DFT results

| Compound | Space group | Theory | Result | measured |
|---|---|---|---|---|
| MgIrB | P6222 | r²SCAN | DOS at EF with SOC 0.25 per eV per atom; cohesive energy Ec including the spin-orbit interaction 5.25 eV/atom | - |
| CsNaMgI4 | P21/m | r2SCAN+rVV10 | avg. Bader vol. (Cs) 41.1 Å³; avg. Bader vol. (Na) 11.4 Å³; avg. Bader vol. (Mg) 6.9 Å³; avg. Bader vol. (I) 57.9 Å³ | - |
| Nb13Au3 | Pmmm | r²SCAN | calculated energy gap including spin-orbit interaction 0.00 eV | - |
| CaNiAl6 | P4/mmm | r²SCAN | L* 79; CIELAB red-green coordinate a* -3; b* value -4; C*ab 5 | - |
| MgO | Pm-3m | r²SCAN | E_hull 810 meV/atom; E_coh 4.44 eV/atom; volumetric mass density 3.71 g/cm³ | MgO (Fm-3m): cohesive energy = 1000 kJ/mol, or 5.182 eV per atom (not a direct heat of vaporisation); MgO (periclase, Fm-3m): density = 3.58 g/cm³ (298 K) |
| TlPaOBr4 | C2/m | r2SCAN+rVV10 | mean Bader effective charge QB of Tl 0.71 e; mean Bader effective charge QB of Pa 2.70 e; mean Bader effective charge QB of O -1.14 e; mean Bader effective charge QB of Br -0.57 e | - |
| BaAu2As2 | C2/m | r²SCAN | unscreened plasma frequency 3.10 eV; vF,rms 4.71 ×10⁵ m/s; ρλ 26.3 ×10⁻¹⁶ Ω m²; lowest plasma frequency ωp 2.49 eV; highest plasma frequency ωp in any direction 3.78 eV; ρ × λ (best axis) 19.3 ×10⁻¹⁶ Ω m² | - |
| HfPtAl5 | P4/mmm | r²SCAN | mean atomic volume 17.0 Å³/atom | - |
| Cu14ZnGe | Amm2 | r²SCAN | unscreened plasma frequency 6.47 eV; vF,rms 7.86 ×10⁵ m/s; ρλ 10.0 ×10⁻¹⁶ Ω m²; lowest plasma frequency ωp 6.14 eV; highest plasma frequency ωp in any direction 6.94 eV; ρ × λ (best axis) 9.02 ×10⁻¹⁶ Ω m² | - |
| ZnNiVO4 | Imma | r2SCAN+U | number of 3d electrons per zinc atom in filled states 9.9; occupied Zn 3d band center relative to the valence band maximum -5.35 eV; number of 3d electrons per nickel atom in filled states 8.2; occupied Ni 3d band center relative to the valence band maximum -3.12 eV; number of 3d electrons per vanadium atom in filled states 2.9; occupied V 3d band center relative to the valence band maximum -3.42 eV | - |
| InPO3 | P-421c | r2SCAN+rVV10 | mean Bader effective charge QB of In 0.88 e; mean Bader effective charge QB of P 3.85 e; mean Bader effective charge QB of O -1.58 e | - |
| Bi6ZrO8(PO4)2 | C2 | r²SCAN | E_form -1.99 eV/atom | - |